DFT results

formula	space group	system	method	deformation potential constant for holes [eV]
monoclinic AgCuSiTe3	Cc, No. 9	temperature: 600, bands: hse06, carriers: holes, doping: 19	strained cells' levels (r2SCAN, without spin-orbit coupling)	2.7